| Crystal | Symmetry | Case | Method | Remark | Result |
|---|---|---|---|---|---|
| the gas-phase ion-pair formation e⁻ + AlMe2(NEt2) → AlMe(NEt2)⁺ + CH3⁻ + e⁻ | - | - | r2SCAN-D4//ωB97X-D3(BJ) | not checked against measurements | thermochemical threshold Eth(0 K) 9.22 eV |
| a-SiO2 (4.1 OH/nm²) | - | reaction OH* + Hthd → thd* + H2O (Hthd = 2,2,6,6-tetramethyl-3,5-heptanedione (enol)), 1.45 nm² cell, gas at 10 Pa | transition-state theory on rev-vdW-DF2//r2SCAN+rVV10 | this method missed its lab check on sticking probabilities; one patch of a glass that a learned potential made; the slab has a lower form | Ea(from adsorbed state, 250 °C) in the Arrhenius rate law 1.18 eV; log10 k_fwd (k_fwd in s⁻¹, adsorbed reactant) at 250 °C 0.6; base-10 logarithm of the reverse rate coefficient in s⁻¹ at 250 °C 7.3; log10 of the probability of reaction per gas-surface collision at 250 °C -8.0 |
| adsorbate-free Si(100) with buckled Si-Si dimers in a p(2×2) arrangement | - | O atom (bonded to 2 H, and to Si of the surface) of intact adsorbed H2O, coverage 0.85 per nm² | r2SCAN ΔSCF on r2SCAN+rVV10 geometries | not checked against measurements | O 1s chemical shift referenced to the oxygen atom bonded to 2 H in the free H2O molecule 0.11 eV; O 1s binding-energy shift excluding final-state relaxation, relative to O coordinated to 2 H in gaseous H2O 3.77 eV; final-state term of ΔBE(O 1s) vs. gas-phase H2O (reference O bonded to 2 H) -3.66 eV |
| gas-phase ligand exchange Si(CH3)3(N(CH3)2) + SiH3N(CH3)2 → Si(CH3)2(N(CH3)2)2 + SiH3CH3 | - | - | PW6B95-D3(BJ)//ωB97X-D3(BJ) | not checked against measurements | Δ‡H at 298 K (singlet PES, referenced to separated reactants) 194.1 kJ/mol |
| Bi8INi8S | P4 | r2SCAN structure | HSE06 + Boltzmann transport with a constant mean free path | not checked against measurements | three-axis average of the transverse orbital MR at a field-mean free path product of 100 T nm 2.5 %; three-axis average of the transverse orbital MR at a field-mean free path product of 1000 T nm 73 %; orbital Δρ/ρ (B ∥ I, three-axis average, Bℓ = 100 T nm) 0.91 %; orbital Δρ/ρ (B ∥ I, three-axis average, Bℓ = 1000 T nm) 18 % |
| the gas-phase dissociative electron attachment e⁻ + AlH(NEt2) → AlH + NEt2⁻ | - | - | CCSD(T)//ωB97X-D3(BJ) | not checked against measurements | thermochemical threshold Eth(0 K) 1.72 eV |
| gas-phase dissociation Cu(acac)(C2H4)⁺ → Cu(acac) + C2H4⁺ | - | acac: acetylacetonato | ωB97M-V//ωB97X-D3(BJ) | not checked against measurements | ΔE_diss(0 K) 4.04 eV |
| alpha-aluminum oxide | - | silicon substituting for aluminum, charge 0, spin 1/2, about C3 symmetry, nucleus: Al with 6 O at 1.84 to 1.98 Å, 3.37 Å from the atom with the most spin, mean of 3 alike | HSE06 | this charge is never the stable one; the isotropic part lacks core polarization | ²⁷Al isotropic hyperfine coupling constant 13.8 MHz; ²⁷Al anisotropic hyperfine constant b (A∥ = a + 2b) 0.92 MHz |